{"compound": "tetragonal SnGeS4", "space_group": "I-4", "system": "+0.8% strain applied along the [100] axis", "method": "mBJ", "mean electron effective mass [m_e]": 0.56}
{"compound": "Al3B5N8", "space_group": "Pmm2", "system": "at 1 GPa", "method": "LDA", "mean electron effective mass [m_e]": 0.75}
{"compound": "Y3AlO6", "space_group": "R3", "system": "-3.6% uniaxial strain along [11-20], other dimensions held", "method": "PBEsol", "mean electron effective mass [m_e]": 0.58}
{"compound": "tetragonal BaSr2Sn3O9", "space_group": "P4/mmm", "method": "PBEsol", "mean electron effective mass [m_e]": 0.19}
{"compound": "rhombohedral Ge2Bi2Te5", "space_group": "R3m", "system": "+2.25% biaxial strain in (0001), no Poisson relaxation", "method": "rSCAN", "mean electron effective mass [m_e]": 1.25}
{"compound": "monoclinic Pb3Se2Te", "space_group": "C2/m", "system": "+2% biaxial strain in (001), no Poisson relaxation", "method": "LDA", "remark": "doubtful: the gap is so narrow that the bands may be inverted", "mean electron effective mass [m_e]": 0.12}
{"compound": "SnSi5C6", "space_group": "C2", "system": "at 5 GPa", "method": "GLLB-SC", "mean electron effective mass [m_e]": 0.31}
{"compound": "cubic Na4H3F", "space_group": "Pm-3m", "system": "+1% strain applied along the [110] axis", "method": "rev-vdW-DF2", "mean electron effective mass [m_e]": 0.42}
{"compound": "BVO4", "space_group": "I-4", "method": "PBE", "mean electron effective mass [m_e]": 2.69}
{"compound": "HgGa2S4", "space_group": "Ama2", "method": "rSCAN", "mean electron effective mass [m_e]": 0.24}
{"compound": "Mo4S5Se3", "space_group": "Pm", "system": "+1.6% biaxial strain in the (001) plane, other dimensions held", "method": "PBE+D3(BJ)", "remark": "doubtful", "mean electron effective mass [m_e]": 0.69}
{"compound": "monoclinic MgCd2ZnO4", "space_group": "Pm", "system": "+3% strain applied along the [001] axis", "method": "PBE", "mean electron effective mass [m_e]": 0.14}
{"compound": "rhombohedral CuBiNCl", "space_group": "R3m", "method": "rev-vdW-DF2", "remark": "doubtful", "mean electron effective mass [m_e]": 0.30}
{"compound": "KPbCO3F", "space_group": "P-6m2", "method": "vdW-DF-cx", "mean electron effective mass [m_e]": 0.63}
{"compound": "HfTiO4", "space_group": "I-4m2", "system": "+2.25% shear strain between [110] and [001]", "method": "PBE", "remark": "doubtful: the cells may differ in a second way, such as a distortion that only some of them made, so their differences needn't come from the stated change", "mean electron effective mass [m_e]": 1.01}
{"compound": "monoclinic SnBr4", "space_group": "P21/c", "method": "LDA", "mean electron effective mass [m_e]": 0.52}
{"compound": "monoclinic Zn2SnGeN4", "space_group": "Pc", "system": "(010)-plane biaxial strain: -0.5%", "method": "PBE+D3", "mean electron effective mass [m_e]": 0.11}
{"compound": "BaSrHf2O6", "space_group": "P4/mmm", "method": "rSCAN", "mean electron effective mass [m_e]": 0.48}
{"compound": "trigonal Sc2Ge2Se5", "space_group": "P-3m1", "method": "PBEsol", "mean electron effective mass [m_e]": 0.23}
{"compound": "In3GaSe4", "system": "two-dimensional structure, uniaxial strain of +2.4% in the sheet plane, transverse to the shortest primitive vector", "method": "PBE", "mean electron effective mass [m_e]": 0.17}
{"compound": "Al4TeSeS2", "system": "two-dimensional structure", "method": "r2SCAN", "mean electron effective mass [m_e]": 0.44}
{"compound": "rhombohedral Bi2Sb2S3Te3", "space_group": "R3m", "system": "+3% biaxial strain in (001), no Poisson relaxation", "method": "PBE+D3(BJ)", "remark": "doubtful: the k-points may have missed a band edge, or a crossing of bands", "mean electron effective mass [m_e]": 0.56}
{"compound": "monoclinic OsO4", "space_group": "C2/c", "method": "rev-vdW-DF2", "mean electron effective mass [m_e]": 2.38}
{"compound": "monoclinic NiP2", "method": "LDA", "remark": "doubtful: the gap is so narrow that the bands may be inverted", "mean electron effective mass [m_e]": 0.08}
{"compound": "rhombohedral InGaScAlO6", "space_group": "R3", "system": "-1.5% strain applied along the [0001] axis", "method": "PBE", "mean electron effective mass [m_e]": 0.34}
{"compound": "AsI3", "space_group": "R-3", "method": "LDA", "mean electron effective mass [m_e]": 0.39}
{"compound": "orthorhombic Pb2ZrTiO6", "space_group": "Amm2", "system": "(001)-plane biaxial strain: -1.5%", "method": "PBE", "remark": "doubtful", "mean electron effective mass [m_e]": 0.34}
{"compound": "CsNaHI", "space_group": "P4mm", "method": "WC", "mean electron effective mass [m_e]": 0.41}
{"compound": "tetragonal PbSiS4", "space_group": "I-4", "system": "external pressure of 3 GPa", "method": "PBEsol", "mean electron effective mass [m_e]": 0.36}
{"compound": "rhombohedral LaLuAl2O6", "space_group": "R32", "method": "PBEsol", "mean electron effective mass [m_e]": 1.65}
{"compound": "β-Zr2N2S", "system": "-1.5% strain applied along the [1-100] axis", "method": "LDA", "mean electron effective mass [m_e]": 0.42}
{"compound": "trigonal Na2CuClBr2", "space_group": "P3m1", "method": "LDA", "mean electron effective mass [m_e]": 0.29}